We ran r2SCAN meta-GGA on a single interstitial Au atom in a-InGaZnO4 (total cell charge +1, mean over cells of the lowest-energy site) (remark: a learned potential made the glass) and found that its Bader charge of Au is 0.41 e and its net spin moment is 0.0 μB.